copper aluminum germanide (Cu6AlGe) (Pmm2, no. 25), ε_biax = -2% in the (100) plane; DFT-PBEsol; electronic density of states near the Fermi level (within about 0.2 eV) 0.275 states/eV per atom; strain-induced change in total energy 8.824 meV/atom; average in-plane normal stress (+ tensile, − compressive) -6.276 GPa